DFT (LDA) gives L1₂ Al3Sc Σ11 (113)[1-10] symmetric tilt grain boundary with Co replacing Al (1.81 solutes per nm² of boundary) (remark: the solute's site lies off the boundary plane; the functionals differ on the solute's moment) a magnetic moment of the Co solute of 0.00 μB.